Within MACE-MPA-0 (machine-learned potential), Pd3Cd (P63/mmc) is found to have an E$_{f}$ of -0.3 eV/atom.
Within PBEsol, BiTaO$_{4}$ (I4$_{1}$/amd, tetragonal) is found to have an E$_{f}$ of -2.1 eV/atom.
LaZnAlGaGe (P4mm, tetragonal) ((2,2) superlattice) was studied in PET-OMat-S (machine-learned potential), where its E$_{f}$ equals -0.5 eV/atom.
MoFePt$_{2}$ (P4/mmm, tetragonal) was studied in mBEEF, where its E$_{f}$ equals -0.4 eV/atom.
Within PBEsol+D3, BaPbBr (R$\bar{3}$m, rhombohedral) (remark: doubtful: it includes the strain energy of another functional's geometry) is found to have an E$_{f}$ of -1.6 eV/atom.
B1 InSe was studied in MACE-MPA-0 (machine-learned potential), where its E$_{f}$ equals -0.4 eV/atom. When InSe (phase not stated) is measured, the formation enthalpy is -28 kcal/mol, or -0.607 eV/atom (298 K).
MgYCuAsP (P3m1, trigonal) ((1,1) superlattice) was studied in WC (remark: doubtful: it includes the strain energy of another functional's geometry), where its E$_{f}$ equals -0.9 eV/atom.
Within rev-vdW-DF2, Pt<sub>2</sub>S<sub>2</sub>SeTe (P3m1) (superlattice period 2 + 2) is found to have an E$_{f}$ of -0.4 eV/atom.
Pt$_{2}$AgIn (P4/mmm, tetragonal) was studied in r²SCAN, where its E$_{f}$ equals -0.3 eV/atom.
Within r2SCAN+D3(BJ), a nanosheet of ZnSnO$_{3}$ is found to have an E$_{f}$ of -1.6 eV/atom.
Ni$_{2}$GaSnAl (P2/m, monoclinic) ((1,1) superlattice) was studied in PET-OMat-S (machine-learned potential), where its E$_{f}$ equals -0.4 eV/atom.
Within MACE-MPA-0 (machine-learned potential), Sc$_{3}$TiPt$_{2}$ (P4/mmm, tetragonal) is found to have an E$_{f}$ of -0.8 eV/atom.
B19 WIr was studied in RPA@r2SCAN, where its E$_{f}$ equals -0.3 eV/atom.
Within PBEsol, Cu<sub>3</sub>KRbCsAsP (R3m, #160) (superlattice period 2 + 2) is found to have an E$_{f}$ of -0.2 eV/atom.
Within r²SCAN, Cs2TeSeS4 (P1) is found to have an E$_{f}$ of -0.6 eV/atom.
CrRu$_{2}$Zn$_{2}$ (I4/mmm, tetragonal) was studied in AM05 (remark: doubtful: it includes the strain energy of another functional's geometry), where its E$_{f}$ equals 0.0 eV/atom.
Au$_{3}$GaTe$_{2}$Se$_{2}$ (Fmm2, orthorhombic) ((1,1) superlattice) was studied in r2SCAN+D4, where its E$_{f}$ equals -0.1 eV/atom.
CaC2-type YC$_{2}$ was studied in PET-OMat-S (machine-learned potential), where its E$_{f}$ equals -0.3 eV/atom. In the lab, it shows a formation enthalpy of -27 kcal/mol (298 K).
Ni$_{3}$Sb (Pm$\bar{3}$m, cubic) was studied in r²SCAN, where its E$_{f}$ equals -0.1 eV/atom. In the lab, Ni3Sb (δ, Pmmn) shows a formation enthalpy of -75.3 kJ/mol.
Ca$_{2}$CdZnS$_{4}$ (Pmm2, orthorhombic) was studied in HSE06, where its E$_{f}$ equals -1.4 eV/atom.
HfZrNi$_{2}$Au$_{2}$Al$_{2}$ (P$\bar{3}$m1, trigonal) ((2,2) superlattice) was studied in PET-OMat-S (machine-learned potential), where its E$_{f}$ equals -0.6 eV/atom.
A nanosheet of InSb$_{2}$Te$_{4}$ was studied in rev-vdW-DF2, where its E$_{f}$ equals -0.1 eV/atom.
ZrNbMo$_{2}$Si$_{2}$ (Pmn2$_{1}$, orthorhombic) was studied in PET-MAD-S 1.6 (machine-learned potential), where its E$_{f}$ equals -0.7 eV/atom.
Hf3Zr3GeBi2 (P-6) (1 + 1 superlattice) was studied in PBEsol, where its E$_{f}$ equals -0.4 eV/atom.